a (010)-oriented orthorhombic TiTaPtAl<sub>3</sub> surface in Amm2 (11.6 Å thin film) was studied in HSE06, where its computed band gap equals 0.0 eV. a (100)-oriented tetragonal SrCa<sub>2</sub>Zn<sub>2</sub> surface in I4/mmm (9.8 Å thin film) was studied in HSE06, where its WF equals 2.7 eV. Within PBEsol, LaY4Al2 in R-3m is found to have a bulk modulus of 51 GPa. HfTi4Te10 in P-3m1 was studied in HSE06+D3(BJ), where its DOS within ~0.4 eV of E<sub>F</sub> equals 0.317 states/eV per atom. a (110)-oriented orthorhombic MgCd<sub>2</sub>Te<sub>3</sub> surface in Cmc2<sub>1</sub> (9.0 Å thin film) was studied in HSE06, where its computed band gap equals 2.7 eV. Ti on the Sc site (Ti<sub>Sc</sub>) (site 1 of 3) in monoclinic Sc<sub>3</sub>GaAl<sub>4</sub>N<sub>8</sub> in Cm (sublattice concentration 1/6) was studied in SCAN+rVV10, where its total spin magnetic moment of the cell equals 0.999 μ_B and its maximum site-projected spin moment equals 0.765 μ_B. monoclinic AlTaNbW<sub>5</sub> in Pm was studied in r2SCAN, where its DOS within ~0.4 eV of E<sub>F</sub> equals 0.590 states/eV per atom, its modulus of rigidity (Hill average) equals 104.2 GPa, its modulus of elasticity (Hill average) equals 275.1 GPa, its E<sub>mix</sub> (ref. AlTa<sub>2</sub>W<sub>5</sub> and AlNb<sub>2</sub>W<sub>5</sub>, both Pm) equals 1.268 meV/atom, its Voigt-Reuss-Hill Poisson ratio ν<sub>VRH</sub> equals 0.319 and its polycrystalline longitudinal sound velocity equals 5.022 km s⁻¹. Within PBEsol+DMFT, monoclinic SrRhO<sub>4</sub> in C2/c is found to have a computed band gap of 0.0 eV.